Simulation summary

With transition-state theory on optB88-vdW//r2SCAN+rVV10, we obtain for the reaction O-H* + HfCpCl3 → O-HfCl3* + CpH (HfCpCl3 = trichloro(cyclopentadienyl)hafnium) at a full inhibitor layer of butanethiol (bound by BuSH + OH* → C4H9S* + H2O; 3.3 per nm²), less one molecule per cell, on OH-terminated amorphous HfO2 (6.7 OH nm⁻²) (1.19 nm² supercell, gas pressure 10 Pa) (remark: not checked against measurements; one patch of a glass that a learned potential made; with estimated vibrations) a log10 of the rate constant from the adsorbed state in s⁻¹ at 250 °C of -0.6.